First-principles data

- Bi2PtNiO8 (P2/m), neutral V_{O} (next to 2 Bi and 1 Pt), 24-site supercell: r2SCAN density of states within about 0.4 eV of the Fermi energy 0.241 states/eV per atom, spin polarization P close to the Fermi level -0.10 %, net spin magnetisation per cell 3.405 μB, maximum site-projected spin moment 1.604 μB
- Zr2O (Pnnm): r2SCAN+rVV10 density of states within about 0.4 eV of the Fermi energy 0.446 states/eV per atom
- Ga4NAs3 (Amm2), Si substituting for Ga (next to 2 N), 1 in 16: optPBE-vdW density of states within about 0.4 eV of the Fermi energy 0.112 states/eV per atom
- WZrPdSe6, Cl_{Se} (site 4 of 6) in a sheet, 1 in every 18 substituted: PBEsol density of states within about 0.4 eV of the Fermi energy 0.254 states/eV per atom
- Y3PtAl3Si2 (P-62m), neutral Y interstitial, 27-atom cell: PBEsol density of states within about 0.4 eV of the Fermi energy 0.419 states/eV per atom
- CaIrCoSi2 (I-4m2): r2SCAN density of states within about 0.4 eV of the Fermi energy 0.349 states/eV per atom
- B2 InPd: r2SCAN density of states within about 0.4 eV of the Fermi energy 0.339 states/eV per atom
- La4SbTe7 (P-4m2): r2SCAN+rVV10 (remark: doubtful) density of states within about 0.4 eV of the Fermi energy 0.178 states/eV per atom
- Al4W (Cm), Mo_{W} (10-fold site), 1 in every 6 substituted: r2SCAN density of states within about 0.4 eV of the Fermi energy 0.306 states/eV per atom
- Pb3PdO4 (I4/mmm): LDA density of states within about 0.4 eV of the Fermi energy 0.079 states/eV per atom
- NbTiCN (P-6m2): r2SCAN+SOC density of states within about 0.4 eV of the Fermi energy 0.477 states/eV per atom
- NbMo2Se2Te4 (P3m1): r2SCAN density of states within about 0.4 eV of the Fermi energy 0.490 states/eV per atom
- YRh4CuGa2 (P4/mmm): vdW-DF3-opt2 density of states within about 0.4 eV of the Fermi energy 0.516 states/eV per atom
- hP12-WB2 (P63/mmc), Sn substituting for W, 1 in 16: PBEsol density of states within about 0.4 eV of the Fermi energy 0.289 states/eV per atom
- Mg3Y3Rh2Zn (P31m), neutral O interstitial, 27-atom cell: r2SCAN+rVV10 density of states within about 0.4 eV of the Fermi energy 0.569 states/eV per atom
- B2 AlIr (Pm-3m), Sc_{Ir}, 3.12% Sc doping: r2SCAN density of states within about 0.4 eV of the Fermi energy 0.340 states/eV per atom